Task: estimate the r²SCAN+rVV10 result for XeF2 adsorbed on chlorinated monoclinic HfO2(-111), with 2.3 terminal Cl and 6.9 bridging Cl per nm² (coverage 0.76 per nm², intact) (remark: at best metastable, as a reacted form is lower in r2SCAN+rVV10).
Answer: d_min(F_ads···Hf_surf), nonbonded 3.52 Å and largest-magnitude change in Xe-F bond length on adsorption (signed) 0.021 Å